First-principles data

According to PBE0-D3(BJ)//ωB97X-D3(BJ), the gas-phase dissociative electron attachment e⁻ + SiMe3(OCH2CF3) → SiMe3 + OCH2CF3⁻ (remark: not checked against measurements) has a thermochemical threshold Eth(0 K) of 2.52 eV.
According to ωB97M-V/C-PCM//B3LYP-D4, the aqueous oxidation of the Si-As bond of Si(OH)3-AsH2 (a cluster model of arsenic-doped silicon) by H2O2 (3 further explicit waters, etchant at 1 mol/L, an alternative to the lowest path found, multistep oxidation) (remark: this method missed its lab check; probably too high, as this functional overestimates saddles with a long O-O bond) has an effective activation Gibbs energy at 25 °C (maximum rise above the lowest preceding minimum, reactants included) of 127.8 kJ mol⁻¹.
At the ωB97M-V//ωB97X-D3(BJ) level, the gas-phase DEA reaction RuH4 + e⁻ → RuH3⁻ + H (remark: not checked against measurements; a ground state's spin is unsure) shows a thermochemical threshold Eth(0 K) of 1.82 eV.
According to r2SCAN-D4//ωB97X-D3(BJ), the gas-phase ion-pair formation e⁻ + In(dmp) → In⁻ + dmp⁺ (rearranged) + e⁻ (dmp: 3-dimethylaminopropyl) (remark: not checked against measurements; an atom's spin-orbit lowering may be too small) has a thermochemical threshold Eth(0 K) of 6.99 eV.
According to r2SCAN + T-matrix and Boltzmann transport, P on Ga's site in ZnInGaO4 in R3m (ordered model, charge +2, no free-carrier scattering, 1e20 defects/cm³) (remark: this method missed its lab check on dopants that give free carriers; the defect's scattering is probably a little low; the real, disordered material conducts heat much less well) has a mean defect scattering rate of 0.5 THz phonons of 0.019 ns⁻¹, a mean defect scattering rate of 1 THz phonons of 0.23 ns⁻¹, a mean defect scattering rate of 1.5 THz phonons of 1.0 ns⁻¹, a mean defect scattering rate of 2 THz phonons of 3.6 ns⁻¹, a mean defect scattering rate of 3 THz phonons of 41 ns⁻¹ and a mean defect scattering rate of 4 THz phonons of 47 ns⁻¹.
At the HSE06//r2SCAN+rVV10 level, initially bare Ge(100), with buckled dimers (p(2×2)), after adsorbing 12.5 H per nm² (1.28 nm² cell) (remark: a rebuilt layer, which a real surface needn't reach; r2SCAN+rVV10 missed its lab check on level shifts) shows a HOMO level of the slab relative to vacuum of -5.10 eV and a conduction band minimum of the slab relative to vacuum of -3.10 eV.
According to ωB97X-D3(BJ), gaseous Ni(CO)3(CNMe)⁺ (doublet, cation of: tricarbonyl(methyl isocyanide)nickel) has a Hirshfeld charge on Ni of 0.12 e, a Hirshfeld charge q(CO) of each carbonyl ligand of 0.18 e, a Hirshfeld charge on the methyl isocyanide ligand of 0.33 e, a spin population (Hirshfeld) of the nickel atom of 0.90, a Hirshfeld-integrated spin density on each CO fragment of 0.02 and a Hirshfeld spin population on the methyl isocyanide ligand of 0.04.
At the scalar-relativistic ωB97M-V level, the calcium–yttrium neutral-atom pair in isolation (lowest electronic state found, relative to the separate atoms) (remark: not checked against measurements) shows an E_int at R = 0.6 Å of 814.8 eV, an E_int at R = 0.7 Å of 507.8 eV, an E_int at R = 0.8 Å of 324.3 eV, an E_int at R = 0.9 Å of 208.7 eV, an E_int at R = 1 Å of 137.6 eV and an E_int at R = 1.1 Å of 93.07 eV.
At the rev-vdW-DF2//r2SCAN+rVV10 level, the etch reaction ZnO(s) + 2 HCl(g) + N2H4(g) → ZnCl2(N2H4)(g) + H2O(g) of bulk crystalline ZnO in P63mc (remark: only r2SCAN+rVV10 has a lab check's verdict) shows an overall reaction energy per atom removed of -1.05 eV.
According to r²SCAN, an O atom (bonded to 1 In and 2 Ga; 3.25 Å from the defect) at an O vacancy holding two H (charge +2; as one H on metal and a hydroxyl; the missing O was bonded to 1 In, 2 Ga and 1 Zn; nearest metals Ga at 1.7 Å, Ga at 2.2 Å, In at 2.4 Å, Zn at 2.5 Å and Zn at 3.6 Å) in amorphous In-Ga-Zn oxide (In:Ga:Zn = 1:2:1) (remark: such values missed their lab check; a learned potential made the glass) has a ¹⁷O quadrupole coupling C_Q (eQV_zz/h) of 5.34 MHz and an EFG tensor asymmetry of 0.64.
At the LDA level, a parallel bilayer of boron phosphide on WS2 sliding from AbA Bc to AbA Ca stacking (sites lettered from the bottom, anions in capitals, strained to a common lattice) (remark: not checked against measurements) shows a lattice parameter a of 3.156 Å.
According to harmonic transition-state theory on optB88-vdW//rev-vdW-DF2, the reaction NH3* + Br* → NH2* + HBr* on Al/Sc-terminated Al3Sc(111) (remark: the same calculation in rev-vdW-DF2 missed its lab check on barriers) has a log10 of the site-normalized forward rate constant in s⁻¹ at unit coverages, 200 °C of -3.7, a log10 of the site-normalized forward rate constant in s⁻¹ at unit coverages, 300 °C of -1.0, a log10 of the site-normalized forward rate constant in s⁻¹ at unit coverages, 400 °C of 0.9 and a log10 of the reverse reaction rate per site in s⁻¹ at unit coverages and 300 °C of 10.7.